Simulation summary

formula & space group & system & functional & remark & result \\
\hline
amorphous InGaZnO4 (cooled at 3 K/ps) & - & O atom (bonded to 2 In, 1 Ga and 1 Zn; to 2 In and 1 Ga without the defect; 2.05 Å from the defect) at an O vacancy (charge 0; the missing O was bonded to 2 In and 1 Zn; nearest metals In at 1.8 Å, In at 1.9 Å, Zn at 2.0 Å, Ga at 3.0 Å and Zn at 3.4 Å) & HSE06 on r²SCAN geometries & such values missed their lab check; a learned potential made the glass & nuclear quadrupole coupling constant C_Q of ¹⁷O 2.94 MHz \\
B2 AuCd & Pm-3m & - & r2SCAN meta-GGA & not checked against measurements; the lattice has imaginary phonons at 295 K in one or more functionals & Fermi surface area (both spin channels included) 32.9 Å⁻²; Fermi velocity averaged over the Fermi surface 15.9 ×10⁵ m/s; DOS at E$_{F}$ 0.243 states/(eV atom) \\
amorphous SiO$_{2}$ surface with an OH density of 4.1 nm⁻² & - & inhibitor layer of phenylphosphonic acid (bound by PhPO3H2 + OH* → PC6H6O3* + H2O), lateral cell area: 1.45 nm² & ωB97M-V//r²SCAN+rVV10 & r2SCAN+rVV10 missed its lab check on layers' densities and losses; one patch of a glass that a learned potential made; the slab has a lower form & saturation packing density, limited by available sites or by a loss of over 0.8 eV in energy gain relative to the first molecule 3.4 molecules per nm² \\
(2,4-dimethylpentadienyl)(ethylcyclopentadienyl)ruthenium adsorbed on diamond(100)-(2×1), with one H on each dimer atom & - & molecularly adsorbed at 0.99 per nm² & r²SCAN+rVV10 & not checked against measurements & adsorbate binding energy E$_{b}$ (more negative = stronger binding) -0.75 eV \\
H-covered 4H-SiC(0001) surface with steps one bilayer high & - & reaction H* + H* → H2(g) (recombinative desorption) at an atom of a step's edge and a top atom bonded to it (C-H and Si-H), 2.62 nm² slab cell & transition-state theory on RPBE//r²SCAN+rVV10 & r2SCAN+rVV10 missed its lab check on barriers & log10(k/s⁻¹) at 1100 °C 1.8; log10(k/s⁻¹) at 1350 °C 3.6; log10(k/s⁻¹) at 1600 °C 5.0 \\
an O vacancy holding one H in amorphous In-Ga-Zn oxide (In:Ga:Zn = 4:1:1) & - & mean over sites & HISS & a learned potential made the glass; not checked against measurements; in r2SCAN it would probably ionise first at some sites & minimum one-step migration barrier of H from a metal cation to a lattice oxygen, giving OH, in the +1 charge state 1.45 eV; lowest barrier for a single H hop between metal atoms, charge state +1 1.71 eV \\
uncovered (111) face of copper & - & Si atom (bonded to 3 H, and to 3 Cu of the surface) of intact adsorbed Si2H6, areal coverage of 1.14 per square nanometer & r²SCAN+rVV10 & partly dissociated, with a bond stretched by over 18%; at best metastable, as a reacted form is lower & min. Si-H bond distance 1.49 Å; longest Si–H bond 1.61 Å; smallest r(Si–Cu) to a substrate atom 2.30 Å; distance from Si to the farthest surface Cu atom bonded to it 2.42 Å; vertical distance above the highest heavy atom of the adsorbate-free surface 1.9 Å \\
AlCp adsorbed on Al/Ir-terminated IrAl(110) & - & - & optB88-vdW//rev-vdW-DF2 & the same calculation in rev-vdW-DF2 missed its lab check & formation energy (against AlCp(g)) -3.28 eV; formation energy referenced to solid Al and gas-phase CH$_{4}$ and H$_{2}$ 3.31 eV \\
otherwise passivated Si(110):H surface & - & reaction CH3* + H* → CH4(g) (recombinative desorption) at two top atoms that surface each other across a trough (Si-CH3 and Ge-H), periodic cell with a 1.25 nm² cross section & RPBE//r²SCAN+rVV10 & not checked against measurements & reaction energy to the separated products 1.17 eV; reaction energy (to the adsorbed products, before desorption) 1.22 eV; desorption energy of the gas-phase product -0.05 eV \\
freestanding Hf$_{0.5}$Zr$_{0.5}$O$_{2}$ membrane with (100) faces and 6 cation layers, derived from the polar oIII polymorph (Pca2_1) & - & alternating hafnium and zirconium planes, polar along c, oxygen atoms added in peroxide form, 2 for every 26 Å² of each face & r²SCAN+rVV10 & not checked against measurements; rough & ΔE(S→T) 3.3 eV \\
gas-phase electron-impact dissociative ionization TaClBr$_{3}$ + e⁻ → Cl⁺ + TaBr$_{3}$ + 2e⁻ & - & - & B2GP-PLYP-D3(BJ)//ωB97X-D3(BJ) & not checked against measurements; a ground state's spin is unsure & thermodynamic threshold energy at 0 K 17.46 eV \\
amorphous mixed oxide of indium, gallium and zinc in the atomic proportions 3:1:1 & - & O atom (bonded to 4 In; 2.83 Å from the defect) at an O vacancy holding one H (charge -1; as H on metal; the missing O was bonded to 3 In; nearest metals In at 1.8 Å, In at 2.0 Å, In at 2.5 Å, Zn at 2.6 Å and In at 3.6 Å) & r2SCAN meta-GGA & not checked against measurements; a learned potential made the glass; metals trap two of the electrons, and in HSE06 such forms are almost never as stable as charge +1; without the cell's charged background, about 0.2 eV higher per unit of positive charge; with the core hole its sign may differ & initial-state contribution to the O 1s binding energy shift from the average over O atoms in the defect-free film 0.20 eV; defect-induced initial-state shift in the O 1s binding energy of the same atom 0.02 eV \\
B-doped Rh Σ5 (210)[001] symmetric tilt grain boundary (fcc) & - & 1 solute atom per 0.81 nm² & RPBE & only its sign in r2SCAN was checked against measurements & Rice-Wang change in work of separation per solute atom, solute left in its as-cleaved position (negative if embrittling) 0.47 eV \\
Si(100)-(2×1), with one H on each dimer atom & - & one impact of a neutral 25 eV Ar atom, incident along the normal, on a line that passes 1.92 Å from Si 1.2 Å below the top and 0.14 Å from Si 2.5 Å below the top, slab at 0 K, depths below the host's highest atom, negative above it & r²SCAN molecular dynamics & one trajectory, not a mean & substrate kinetic energy E$_{k}$ at 40.2 fs 6.13 eV; substrate kinetic energy E$_{k}$ at 42.1 fs 8.85 eV; substrate kinetic energy E$_{k}$ at 166.7 fs 4.04 eV; substrate kinetic energy E$_{k}$ at 292.1 fs 5.50 eV; substrate kinetic energy E$_{k}$ at 417.5 fs 3.09 eV; substrate kinetic energy E$_{k}$ at 542.9 fs 2.83 eV \\
dissociation of adsorbed C$_{2}$H$_{5}$ into adsorbed C$_{2}$H$_{4}$ and H on Co(0001) & - & - & harmonic transition-state theory on RPBE//rev-vdW-DF2 & - & 200 °C forward rate constant, log10(k/s⁻¹) 10.7; 300 °C forward rate constant, log10(k/s⁻¹) 11.0; 400 °C forward rate constant, log10(k/s⁻¹) 11.3; 300 °C reverse rate constant per site at unit coverages, log10(k/s⁻¹) 8.4 \\
gas-phase reaction Ge(OSiMe3)4 → Ge(OSiMe3)3 + OSiMe3 & - & - & a collision-limit estimate on PBE0-D3(BJ) & not checked against measurements & log₁₀ of the upper-bound high-pressure-limit rate coefficient in s⁻¹ at 200 °C -29.4; log₁₀ of the upper-bound high-pressure-limit rate coefficient in s⁻¹ at 300 °C -20.6; log₁₀ of the upper-bound high-pressure-limit rate coefficient in s⁻¹ at 400 °C -14.4 \\
the product complex of the gas-phase ligand exchange WBr5 + Si2H6 → WHBr4 + SiH3SiH2Br & - & doublet & ωB97M-V//ωB97X-D3(BJ) & not checked against measurements; strong spin-orbit coupling is left out & enthalpy relative to the separated reactants at 298 K -39.8 kJ mol⁻¹ \\
bare TiN(100) & - & reaction Ru(dmbd)(CO)3 → Ru(dmbd)(CO)2* + CO* (Ru(dmbd)(CO)3 = tricarbonyl(2,3-dimethylbutadiene)ruthenium) at a full inhibitor layer of acetic acid (bound by AcOH → C2H3O2* + ½ H2; 5.6 per nm²), 1.78 nm² cell, gas at 10 Pa & transition-state theory on rev-vdW-DF2//r²SCAN+rVV10 & not checked against measurements; from a constrained structure, not a true saddle; its electronic state is in doubt; with estimated vibrations & Arrhenius parameter E$_{a}$ for the rate constant from the adsorbed state at 250 °C 3.47 eV; base-10 logarithm of the unimolecular rate constant from the adsorbed state in s⁻¹ at 250 °C -21.7 \\
Co atom inserted into amorphous Si$_{3}$N$_{4}$ & - & q = -1, E$_{F}$ = E$_{g}$/2 above the VBM, average of the lowest-energy sites of all cells & PBEsol on r²SCAN geometries & not checked against measurements; a learned potential made the glass; the guest binds to a flaw of the glass in some cells; this method may prefer other sites & solution energy relative to bulk Co 2.10 eV; solution energy relative to a free cobalt atom -3.72 eV \\
amorphous mixed oxide of indium, gallium and zinc in the atomic proportions 5:1:6 & - & O atom (bonded to 2 In and 2 Zn; 2.74 Å from the defect) at an O vacancy holding one H (charge -1; as H on metal; the missing O was bonded to 3 In; nearest metals In at 1.9 Å, In at 2.2 Å, In at 2.4 Å, In at 2.5 Å and Ga at 3.6 Å) & r2SCAN meta-GGA & not checked against measurements; a learned potential made the glass; it may ionize in a larger cell; metals trap two of the electrons, and in HSE06 such forms are almost never as stable as charge +1; includes a lasting rearrangement of the glass; without the cell's charged background, about 0.2 eV higher per unit of positive charge; with the core hole its sign may differ & initial-state contribution to the O 1s binding energy shift from the average over O atoms in the defect-free film -0.13 eV; defect-induced initial-state shift in the O 1s binding energy of the same atom 0.08 eV \\
amorphous mixed oxide of indium, gallium and zinc in the atomic proportions 1:1:4 & - & In atom (bonded to 4 O; to 5 O without the defect; 3.71 Å from the defect) at an O vacancy (charge +2; the missing O was bonded to 4 Zn; nearest metals Zn at 2.0 Å, Zn at 2.1 Å, Zn at 2.2 Å, Zn at 2.8 Å and Zn at 3.3 Å) & r2SCAN meta-GGA & such values missed their lab check, which had only other elements; a learned potential made the glass; the sign means little, as η is near 1 & quadrupole coupling constant C_Q of ¹¹⁵In 225 MHz; electric-field-gradient (EFG) asymmetry η 0.94 \\
H-passivated AlN(0001) & - & reaction GaCl3(g) + H* → GaCl2* + HCl(g) (exchange with a surface group; the molecule's Cl atom bonds to the surface group's H atom, and the rest of the molecule stays on the surface) at a surface Al atom, 0.75 ML H coverage, 1.00 nm² surface cell & HSE06-D3(BJ)//r²SCAN+rVV10 & not checked against measurements; other bonds change too & reaction energy after desorption of the gaseous product, relative to the separated reactants -1.80 eV; energy of reaction from isolated reactants to adsorbed products, before any product desorbs -2.08 eV; desorption energy of the gaseous product 0.28 eV \\
the reaction CHC* → C2* + H* on Ru(0001) precovered with 3.9 CN per nm² & - & 1.02 nm² cell & RPBE//rev-vdW-DF2 & not checked against measurements & ΔE$_{rxn}$ (species adsorbed separately) 0.85 eV \\
In-doped zinc-blende Al$_{0.75}$Sc$_{0.25}$N (16.7% of cations replaced) & - & zero stress, one Al$_{28}$Sc$_{12}$In$_{8}$N$_{48}$ special quasirandom structure (SQS) & r²SCAN+rVV10 & - & average QTAIM atomic charge of Al 2.48 e; average QTAIM atomic charge of Sc 1.87 e; average QTAIM atomic charge of In 1.49 e; average QTAIM atomic charge of N -2.16 e \\